DFT results

Q: What does PBE+D3(BJ) give for ordered Hf0.5Zr0.25Ti0.25S2 (P2/m, #10) (uniaxial strain ∥ [010]: +3%)?
A: The frequency of the lowest Γ-point optical mode (negative values denote imaginary frequencies) is -33.40 cm-1.

Q: What does PET-OMat-S (machine-learned potential) give for W2VN3 (Pmn21)?
A: The frequency of the lowest Γ-point optical mode (negative values denote imaginary frequencies) is 100.2 cm-1.